* Li2SrHfGe2 [P-62m, No. 189], Ge-site Bi (next to 6 Li), 1 of 12 replaced: revTPSS (remark: doubtful: it includes the strain energy of another functional's geometry) substitution energy E_sub -0.21 eV
* KRbWCl6 [F-43m, No. 216], W-site Mo, 1 of 4 replaced: GGA-PBEsol substitution energy E_sub -0.44 eV